Computed values

Task: estimate the WC result for silicon substituting for scandium (Si_Sc) in a sheet of Cl1 Sc1 Te1 (25% Si-doped, at an in-plane biaxial strain of +1%) (remark: doubtful: the moment doesn't fit the electron count, so bands are partly filled on this k-mesh).
Answer: total spin magnetic moment of the cell 0.875 μ_B and maximum spin magnetic moment on a single atom 0.221 μ_B

Task: estimate the MS2 result for a (10-10)-oriented surface of intermetallic MgAl in R-3m (6.2 Å thick) (remark: doubtful).
Answer: electronic DOS in a window of about ±0.2 eV centered on the Fermi energy 0.419 states/eV per atom

Q: What does DFT (PBEsol) give for LaFe4P12 in Im-3?
A: The electronic DOS in a window of about ±0.4 eV centered on the Fermi energy is 0.304 states/eV per atom.

In experiments on bulk Cu (phase not stated), the band gap is 0 eV (a metal, no gap).
Task: estimate the DFT (PBEsol) result for a (11-20)-oriented surface of hcp Cu (7.7 Å thick).
Answer: calculated band gap 0.00 eV

Task: estimate the PBE+D3(BJ) result for a sheet of rhombohedral Sb2Se3 in R-3m (3 layers).
Answer: cleaving energy 0.42 J/m2

Q: What does MACE-MPA-0 (machine-learned potential) give for lanthanum hafnium zirconium oxide (La4Hf3ZrO14) in R-3m?
A: The ΔHf is -3.74 eV/atom.

Q: What does HSE06@PBE give for an ultrathin sheet of molybdenum tungsten sulfide (MoW2S6) in Cm (1L)?
A: The calculated minimum vertical band gap is 2.215 eV.

Task: estimate the PET-OMAD-S (machine-learned potential) result for a (100)-oriented surface of zirconium platinum silicide (ZrPtSi2) in Pmn21 (4.1 Å thick).
Answer: surface formation energy 1.44 J/m2

Q: What does DFT (r2SCAN) give for the (001) surface of rock-salt ZrN in Fm-3m (11.4 Å film)?
A: The electronic DOS in a window of about ±0.2 eV centered on the Fermi energy is 0.319 states/eV per atom.

Q: What does optB88-vdW give for S3 Si1 Zn1 in R3m?
A: The electronic DOS in a window of about ±0.2 eV centered on the Fermi energy is 0.248 states/eV per atom.

Q: What does MACE-MPA-0 (machine-learned potential) give for intermetallic WMo3 in C2/m?
A: The ΔHf is 0.00 eV/atom.

Q: What does hybrid DFT (HSE06) give for Cd1 Ge1 O6 Sn1 Zn1 in R3?
A: The calculated band gap is 3.23 eV.

Q: What does DFT (PBEsol) give for indium lithium oxide (InLiO) in P4/mmm?
A: The electronic DOS in a window of about ±0.2 eV centered on the Fermi energy is 0.141 states/eV per atom.

Q: What does DFT (PBE) give for C2 Si1 Ti1 in R3m?
A: The θD^el is 647.8 K.

Q: What does DFT (PBEsol) give for Ga2 Ge1 Pt6 in P-6?
A: The ΔHf is -0.42 eV/atom.

Task: estimate the DFT (PBE) result for the (010) surface of ZrS2 in P21/c (12.7 Å film) (remark: doubtful: it includes the strain energy of another functional's geometry).
Answer: surface formation energy 0.92 J/m2